Calculated properties

1. SiO2 of zeolite framework type ATO at a temperature of 315 K and a pressure of 8 bar: PBE-D3(BJ) energy relative to the quartz analog 8.5 kJ/mol per T